DFT results

According to r2SCAN+rVV10, free-standing wz-AlN(0001) (bulk space group P6_3mc, thickness of 6 cation layers) (2×2 cell, adsorbates: NH₂⁻ (positive face) and H⁺ (negative face), coverage 1 per 33 Å² on each face) (remark: not checked against measurements; without spin, though a triplet is lower in r2SCAN+rVV10; it may have no barrier to the lower form; only metastable) has an interlayer separation Δz between cation planes 1 and 2 (plane 1 at the positive polar surface) of 2.408 Å, an interlayer separation Δz between cation planes 2 and 3 (plane 1 at the positive polar surface) of 2.456 Å, an interlayer separation Δz between cation planes 3 and 4 (plane 1 at the positive polar surface) of 2.436 Å, an interlayer separation Δz between cation planes 4 and 5 (plane 1 at the positive polar surface) of 2.440 Å and an interlayer separation Δz between cation planes 5 and 6 (plane 1 at the positive polar surface) of 2.425 Å.